- alpha-quartz silica, Cu_i center, charge 0, spin 1/2, about C2 symmetry, nucleus: O with 2 Si at 1.62 Å, 4.57 Å from the atom with the most spin, mean of 2 alike: r2SCAN on HSE06 geometries (remark: this charge is never the stable one) ¹⁷O quadrupole coupling constant -4.71 MHz, local spin population from Voronoi analysis 0.007 electrons
- monoclinic HfO2 (P21/c), interstitial Hf, charge +3, spin 1/2, about C1 symmetry, nucleus: O with 4 Hf at 2.04 to 2.22 Å, 2.04 Å from the atom with the most spin: HSE06 (remark: the sign means little, as η is near 1) ¹⁷O quadrupole coupling constant -1.68 MHz, EFG asymmetry parameter η 0.91